DFT results

[PBEsol on HSE06 geometries] Si, Ag substitutional (AgSi), charge +1, spin 1, about Cs symmetry, nucleus: Si with 3 Si at 2.33 to 2.36 Å and 1 Ag at 2.47 Å, 4.12 Å from the atom with the most spin, mean of 2 alike (remark: the ground state is unsure): site spin magnetisation (Voronoi-cell integration) = 0.208 electrons
[PBEsol on HSE06 geometries] monoclinic HfO₂ in P2₁/c, No. 14, complex formed by a Ti-for-Hf substitution and a Li interstitial (Ti_Hf–Liᵢ), charge -1, spin 1, about C1 symmetry, nucleus: Ti with 7 O at 2.09 to 2.38 Å and 1 Li at 2.31 Å, part of the defect and with the most spin: site spin magnetisation (Voronoi-cell integration) = 1.367 electrons
[DD-PBE0 on HSE06 geometries] 4H-SiC, complex formed by a Be-for-Si substitution and a F-for-C substitution (BeSi–FC), 4H polytype, charge 0, spin 1/2, on the hexagonal site of Si and the quasi-cubic site of C, about C1 symmetry, nucleus: Si with 3 C at 1.83 to 1.85 Å and 1 F at 1.85 Å, 3.45 Å from the atom with the most spin (remark: this charge is never the stable one): site spin magnetisation (Voronoi-cell integration) = 0.039 electrons
[r²SCAN on HSE06 geometries] cubic diamond (C), Pd substitutional (PdC), charge 0, spin 1, about C3v symmetry, nucleus: C with 4 C at 1.54 to 1.56 Å, 2.95 Å from the atom with the most spin, mean of 3 alike: site spin magnetisation (Voronoi-cell integration) = 0.020 electrons
[HSE06] GaP, complex formed by a N-for-P substitution and a Si-for-Ga substitution (NP–SiGa), charge 0, spin 1/2, about Cs symmetry, nucleus: Ga with 1 N at 2.12 Å and 3 P at 2.39 to 2.41 Å, 3.29 Å from the atom with the most spin (remark: probably depends on the cell's size): site spin magnetisation (Voronoi-cell integration) = 0.058 electrons, atomic s spin population ρ_s (PAW sphere) = 0.014 electrons, N_p↑ − N_p↓ in the atom's PAW sphere = 0.022 electrons, atomic d spin population ρ_d (PAW sphere) = 0.002 electrons
[PBEsol on HSE06 geometries] HfSiO4 in I41/amd, Al on Si's site next to interstitial H, charge +1, spin 1/2, about C1 symmetry, nucleus: Hf with 8 O at 2.05 to 2.31 Å, 2.2 Å from the atom with the most spin: site spin magnetisation (Voronoi-cell integration) = -0.007 electrons
[HSE06] monoclinic ZrO2 in P21/c, Sr on Zr's site, charge -1, spin 1/2, about C1 symmetry, nucleus: Sr with 7 O at 2.29 to 2.49 Å, part of the defect, 2.38 Å from the atom with the most spin (remark: this charge is never the stable one): site spin magnetisation (Voronoi-cell integration) = 0.017 electrons, atomic s spin population ρ_s (PAW sphere) = 0.007 electrons, N_p↑ − N_p↓ in the atom's PAW sphere = 0.010 electrons, atomic d spin population ρ_d (PAW sphere) = 0.009 electrons, f-orbital spin population in the atom's PAW sphere = 0.002 electrons
[r²SCAN on HSE06 geometries] HfZrO₄ in Pc, No. 7, complex formed by a N-for-O substitution and a Sr-for-Hf substitution (NO–SrHf), polar orthorhombic phase, Hf and Zr in alternate (001) planes, charge 0, spin 1/2, on the O site with 2 Hf and 1 Zr at a mean 2.11 Å, about C1 symmetry, nucleus: Hf with 7 O at 1.99 to 2.64 Å and 1 N at 2.17 Å, 2.17 Å from the atom with the most spin: site spin magnetisation (Voronoi-cell integration) = -0.004 electrons